Simulation summary

Compound, Space group, Method, G-modulus [GPa], Tensile modulus [GPa], Poisson ratio (ν), Density ρ [g/cc], Bulk modulus (K) [GPa], Universal elastic anisotropy (A_U)
orthorhombic zinc tin nitride, Pna2₁, r²SCAN, 70.3, 183, 0.30, 6.54, 151, 0.13